Simulation summary

Ag6AuIn in P4/mmm by r²SCAN → occupation n_5p per In atom 2.6, centre of gravity of the occupied In 5p states with respect to the Fermi energy -3.41 eV
molybdomenite (PbSeO3) by r²SCAN → occupation n_6s per Pb atom 1.9, occupied Pb 6s band center relative to the valence band maximum -5.57 eV, occupation n_6p per Pb atom 0.9, occupied Pb 6p band center relative to the valence band maximum -3.28 eV, occupation n_4p per Se atom 2.1, occupied Se 4p band center relative to the valence band maximum -5.05 eV
Ag2Zn5Ga4 intermetallic in C2/m by r²SCAN → occupation n_4d per Ag atom 9.8, centre of gravity of the occupied Ag 4d states with respect to the Fermi energy -5.29 eV, occupation n_3d per Zn atom 10, centre of gravity of the occupied Zn 3d states with respect to the Fermi energy -7.81 eV, occupation n_4s per Ga atom 1.4, centre of gravity of the occupied Ga 4s states with respect to the Fermi energy -6.13 eV
PrCoIn5 intermetallic in P4/mmm by r²SCAN → occupation n_5p per In atom 1.9, centre of gravity of the occupied In 5p states with respect to the Fermi energy -3.15 eV
Co4Cu4Sr7BaO24 in Cm by r2SCAN+U → occupation n_5p per Ba atom 5.9, centre of gravity of the occupied Ba 5p states with respect to the Fermi energy -9.86 eV, occupation n_3d per Cu atom 8.9, centre of gravity of the occupied Cu 3d states with respect to the Fermi energy -3.39 eV, occupation n_3d per Co atom 6.8, centre of gravity of the occupied Co 3d states with respect to the Fermi energy -4.77 eV
FeIr2 in Cmcm by r²SCAN → occupation n_3d per Fe atom 6.6, centre of gravity of the occupied Fe 3d states with respect to the Fermi energy -3.27 eV, occupation n_5d per Ir atom 7.9, centre of gravity of the occupied Ir 5d states with respect to the Fermi energy -3.79 eV
EuGaGe (europium gallium germanide) in P6_3/mmc by r²SCAN → occupation n_5d per Eu atom 1.7, centre of gravity of the occupied Eu 5d states with respect to the Fermi energy -3.04 eV, occupation n_4f per Eu atom 6.8, centre of gravity of the occupied Eu 4f states with respect to the Fermi energy -0.41 eV, occupation n_4s per Ga atom 1.0, centre of gravity of the occupied Ga 4s states with respect to the Fermi energy -7.01 eV
Cs2MgSnS4 (cesium magnesium tin sulfide) in I-4 by r2SCAN+rVV10 → occupation n_5p per Cs atom 6.0, occupied Cs 5p band center relative to the valence band maximum -7.16 eV, occupation n_5s per Sn atom 1.1, occupied Sn 5s band center relative to the valence band maximum -7.69 eV, occupation n_5p per Sn atom 2.0, occupation n_3p per S atom 5.1
CsBiZn2Cl8 in R-3 by r2SCAN+rVV10 → occupation n_5p per Cs atom 6.0, occupied Cs 5p band center relative to the valence band maximum -6.01 eV, occupation n_6s per Bi atom 2.0, occupied Bi 6s band center relative to the valence band maximum -9.21 eV, occupation n_6p per Bi atom 1.8, occupation n_3d per Zn atom 10
Rb6PaO6 (rubidium protactinium oxide) in R-3 by r²SCAN → occupation n_4p per Rb atom 5.9, centre of gravity of the occupied Rb 4p states with respect to the Fermi energy -10.44 eV, occupation n_6d per Pa atom 1.8, centre of gravity of the occupied Pa 6d states with respect to the Fermi energy -2.12 eV, occupation n_5f per Pa atom 1.6, centre of gravity of the occupied Pa 5f states with respect to the Fermi energy -1.14 eV
Tl2Pb2NpO6 (thallium lead neptunium oxide) in C2/m by r2SCAN+U → occupation n_6p per Pb atom 1.0, occupied Pb 6p band center relative to the valence band maximum -2.88 eV, occupation n_6d per Np atom 1.7, occupied Np 6d band center relative to the valence band maximum -3.68 eV, occupation n_5f per Np atom 3.6, occupied Np 5f band center relative to the valence band maximum -1.40 eV
V2Nb4Ge3C3 in C2/c by r²SCAN → occupation n_4d per Nb atom 4.2, centre of gravity of the occupied Nb 4d states with respect to the Fermi energy -3.48 eV, occupation n_3d per V atom 3.9, centre of gravity of the occupied V 3d states with respect to the Fermi energy -2.61 eV, occupation n_4s per Ge atom 1.4, centre of gravity of the occupied Ge 4s states with respect to the Fermi energy -9.09 eV
K2(OH)Cl in P21/m by r²SCAN → occupation n_3p per K atom 6.0, occupied K 3p band center relative to the valence band maximum -11.73 eV, occupation n_2p per O atom 5.3, occupied O 2p band center relative to the valence band maximum -0.95 eV, occupation n_1s per H atom 0.3, occupied H 1s band center relative to the valence band maximum -3.84 eV
CuFeAlO4 (copper iron aluminum oxide) in C222_1 by r2SCAN+U → occupation n_3d per Cu atom 9.2, occupied Cu 3d band center relative to the valence band maximum -3.49 eV, occupation n_3d per Fe atom 5.6, occupied Fe 3d band center relative to the valence band maximum -6.08 eV, occupation n_3p per Al atom 0.7, occupied Al 3p band center relative to the valence band maximum -4.27 eV
Mg2BiS (magnesium bismuth sulfide) in R-3m by r²SCAN → occupation n_6s per Bi atom 1.9, centre of gravity of the occupied Bi 6s states with respect to the Fermi energy -11.28 eV, occupation n_6p per Bi atom 4.3, centre of gravity of the occupied Bi 6p states with respect to the Fermi energy -2.80 eV, occupation n_3p per S atom 5.4, centre of gravity of the occupied S 3p states with respect to the Fermi energy -5.09 eV
Sr2Eu2SnF10 (strontium europium tin fluoride) in I4/mmm by r²SCAN → occupation n_5d per Eu atom 0.6, centre of gravity of the occupied Eu 5d states with respect to the Fermi energy -8.14 eV, occupation n_4f per Eu atom 6.9, centre of gravity of the occupied Eu 4f states with respect to the Fermi energy -0.21 eV, occupation n_5s per Sn atom 1.8, centre of gravity of the occupied Sn 5s states with respect to the Fermi energy -7.19 eV
Ba2GaSnN in P21/m by r2SCAN+rVV10 → occupation n_5p per Ba atom 6.0, centre of gravity of the occupied Ba 5p states with respect to the Fermi energy -13.54 eV, occupation n_4s per Ga atom 1.1, centre of gravity of the occupied Ga 4s states with respect to the Fermi energy -6.76 eV, occupation n_4p per Ga atom 1.8, centre of gravity of the occupied Ga 4p states with respect to the Fermi energy -2.93 eV
Sr2Pt4Ge3P in P-4m2 by r²SCAN → occupation n_3p per P atom 3.8, centre of gravity of the occupied P 3p states with respect to the Fermi energy -4.30 eV
LaYPt4In2 intermetallic in P-6m2 by r²SCAN → occupation n_5d per La atom 2.1, centre of gravity of the occupied La 5d states with respect to the Fermi energy -2.72 eV, occupation n_4f per La atom 0.2, centre of gravity of the occupied La 4f states with respect to the Fermi energy -2.36 eV, occupation n_4d per Y atom 2.0, centre of gravity of the occupied Y 4d states with respect to the Fermi energy -2.95 eV
Cs2YbBrCl3 in I4mm by r2SCAN+rVV10 → occupation n_5p per Cs atom 6.0, occupied Cs 5p band center relative to the valence band maximum -10.76 eV, occupation n_5d per Yb atom 1.0, occupied Yb 5d band center relative to the valence band maximum -6.23 eV, occupation n_4f per Yb atom 13.9, occupied Yb 4f band center relative to the valence band maximum -0.07 eV
Hf5Zr2N2 in C2/m by r²SCAN → occupation n_5d per Hf atom 2.8, centre of gravity of the occupied Hf 5d states with respect to the Fermi energy -1.94 eV, occupation n_4d per Zr atom 3.0, centre of gravity of the occupied Zr 4d states with respect to the Fermi energy -1.38 eV, occupation n_2p per N atom 4.1, centre of gravity of the occupied N 2p states with respect to the Fermi energy -5.17 eV
Ca7Cu3 intermetallic in P6_3mc by r²SCAN → occupation n_3d per Cu atom 9.9, centre of gravity of the occupied Cu 3d states with respect to the Fermi energy -2.95 eV
Hf5NbRu4 intermetallic in P4/mmm by r²SCAN → occupation n_5d per Hf atom 2.9, centre of gravity of the occupied Hf 5d states with respect to the Fermi energy -2.69 eV, occupation n_4d per Nb atom 4.3, centre of gravity of the occupied Nb 4d states with respect to the Fermi energy -1.59 eV, occupation n_4d per Ru atom 7.4, centre of gravity of the occupied Ru 4d states with respect to the Fermi energy -2.78 eV
VMoPd3 in C2/m by r²SCAN → occupation n_3d per V atom 3.7, centre of gravity of the occupied V 3d states with respect to the Fermi energy -1.82 eV, occupation n_4d per Mo atom 5.2, centre of gravity of the occupied Mo 4d states with respect to the Fermi energy -2.63 eV, occupation n_4d per Pd atom 9.2, centre of gravity of the occupied Pd 4d states with respect to the Fermi energy -3.50 eV
MnB2 in Pmmn by r²SCAN → occupation n_3d per Mn atom 5.8, centre of gravity of the occupied Mn 3d states with respect to the Fermi energy -2.59 eV, occupation n_2p per B atom 2.5, centre of gravity of the occupied B 2p states with respect to the Fermi energy -4.91 eV
Rh4Ga3Ge (rhodium gallium germanide) in P4/mmm by r²SCAN → occupation n_4d per Rh atom 8.4, centre of gravity of the occupied Rh 4d states with respect to the Fermi energy -3.12 eV, occupation n_4s per Ga atom 1.0, centre of gravity of the occupied Ga 4s states with respect to the Fermi energy -8.01 eV, occupation n_4p per Ga atom 2.0, centre of gravity of the occupied Ga 4p states with respect to the Fermi energy -4.86 eV
Na2PbZnF8 (sodium lead zinc fluoride) in Cmmm by r²SCAN → occupation n_6s per Pb atom 0.8, occupied Pb 6s band center relative to the valence band maximum -7.17 eV, occupation n_6p per Pb atom 0.7, occupied Pb 6p band center relative to the valence band maximum -4.01 eV, occupation n_3d per Zn atom 9.9, occupied Zn 3d band center relative to the valence band maximum -3.05 eV
Mg2MnPuO6 in R3 by r2SCAN+U → occupation n_3d per Mn atom 4.8, occupied Mn 3d band center relative to the valence band maximum -4.34 eV, occupation n_6d per Pu atom 1.5, occupied Pu 6d band center relative to the valence band maximum -4.01 eV, occupation n_5f per Pu atom 4.8, occupied Pu 5f band center relative to the valence band maximum -1.32 eV
K2Tl2OsO6 (potassium thallium osmium oxide) in C2/m by r²SCAN → occupation n_5d per Os atom 4.7, occupied Os 5d band center relative to the valence band maximum -5.99 eV, occupation n_2p per O atom 4.8, occupied O 2p band center relative to the valence band maximum -2.85 eV
Ca3Pt3Ga8 intermetallic in C2/m by r²SCAN → occupation n_5d per Pt atom 9.0, centre of gravity of the occupied Pt 5d states with respect to the Fermi energy -3.75 eV, occupation n_4s per Ga atom 1.2, centre of gravity of the occupied Ga 4s states with respect to the Fermi energy -6.67 eV, occupation n_4p per Ga atom 2.3, centre of gravity of the occupied Ga 4p states with respect to the Fermi energy -3.49 eV
AgAu5Sb6 in C2/m by r²SCAN → occupation n_4d per Ag atom 9.8, centre of gravity of the occupied Ag 4d states with respect to the Fermi energy -4.92 eV, occupation n_5d per Au atom 9.6, centre of gravity of the occupied Au 5d states with respect to the Fermi energy -4.92 eV, occupation n_5s per Sb atom 1.9, centre of gravity of the occupied Sb 5s states with respect to the Fermi energy -9.30 eV
Ca3NiIn3Sn2 in P-62m by r²SCAN → occupation n_3d per Ni atom 9.0, centre of gravity of the occupied Ni 3d states with respect to the Fermi energy -1.32 eV, occupation n_5s per In atom 1.2, centre of gravity of the occupied In 5s states with respect to the Fermi energy -5.55 eV, occupation n_5p per In atom 2.5, centre of gravity of the occupied In 5p states with respect to the Fermi energy -2.69 eV